Ag3UI2Br6 [C2/m]
functional: r2SCAN+U
4d orbital population per Ag atom (occupied states): 9.9
mean energy of the filled silver 4d states measured from the valence band edge: -2.61 eV
6d orbital population per U atom (occupied states): 2.5
5f orbital population per U atom (occupied states): 2.7
mean energy of the filled uranium 5f states measured from the valence band edge: -1.91 eV
5p orbital population per I atom (occupied states): 5.4

orthorhombic LaZr₄N₆ [Cmcm, no. 63]
functional: r2SCAN
average Bader charge of La: 1.86 e
average Bader charge of Zr: 2.24 e
average Bader charge of N: -1.80 e

AuSbS3 [P21/c]
functional: r2SCAN+rVV10
average Bader charge of Au: 0.43 e
average Bader charge of Sb: 1.25 e
average Bader charge of S: -0.56 e

orthorhombic CsAgCu₂Cl₄ [I222, no. 23]
functional: r2SCAN+rVV10
average Bader charge of Cs: 0.86 e
average Bader charge of Ag: 0.57 e
average Bader charge of Cu: 0.54 e
average Bader charge of Cl: -0.63 e

orthorhombic yttrium cobaltite [Pnma, no. 62]
functional: r2SCAN+U shifted to the HSE06 gap
static index of refraction (electronic only): 2.34
electronic contribution to the dielectric constant: 5.47
index of refraction n for 589 nm light: 2.47
birefringence Δn at long wavelengths: 0.045
birefringence at 589 nm: 0.056
V-number: 12

hexagonal Ce₃CuGeS₇ [P6₃, no. 173]
functional: r2SCAN
splitting between the top valence band and the next same-spin band: 0.00 eV
E_VBM − E_VBM(opposite spin): 1.02 eV

tetragonal CaYRhAg [P4mm, no. 99]
functional: r2SCAN
4d orbital population per Y atom (occupied states): 2.1
yttrium 4d band centre (filled states only, Fermi level at zero): -2.18 eV
4d orbital population per Rh atom (occupied states): 8.6
rhodium 4d band centre (filled states only, Fermi level at zero): -2.21 eV
4d orbital population per Ag atom (occupied states): 9.8
silver 4d band centre (filled states only, Fermi level at zero): -5.22 eV

monoclinic Mo₂Pd₃Pt₄ [C2/m, no. 12]
functional: r2SCAN
plasma energy ħω_p: 3.45 eV
Fermi velocity v_F (rms): 3.44 ×10⁵ m/s
resistivity–mean free path product (ρλ): 16.0 ×10⁻¹⁶ Ω m²
lowest Drude plasma frequency: 2.75 eV
largest principal plasma frequency: 3.85 eV
ρ_0λ along the best axis: 13.5 ×10⁻¹⁶ Ω m²

tetragonal NiRh₂Ir [P4mm, no. 99]
functional: r2SCAN
cell volume per atom: 13.1 Å3/atom

triclinic C₈H₁₀ClN₃O [P-1, no. 2]
functional: HSE06
computed minimum vertical gap between the valence and conduction bands: 3.75 eV
computed band gap with SOC: 3.70 eV

triclinic C₁₃H₁₆N₂O₄ [P-1, no. 2]
functional: r2SCAN+rVV10
average electron effective mass: 2.20 m_0

monoclinic Eu₂Os₂Si₂B [C2/m, no. 12]
functional: r2SCAN
size of the spin moment per europium atom with spin-orbit interaction included: 6.57 Bohr magnetons